## fluorinated monoclinic HfO2(-111), with 18.3 F per nm², reaction Hf* + 4 F* + 2 Si(CH3)3(OCH3)(g) → Hf vacancy + HfF2(OCH3)2(g) + 2 SiF(CH3)3(g) at a top Hf atom (originally bonded to 6 F; already out on the surface, 6.3 Å from its lattice site), in a rebuilt form of the surface, 1.31 nm² cell
RPBE//r2SCAN+rVV10 results
remark: r2SCAN+rVV10 missed its lab check on which materials etch; the surface has many rebuilt forms, and lower ones may exist; the surface is metastable, as it has a lower form
total reaction energy per atom removed: 0.59 eV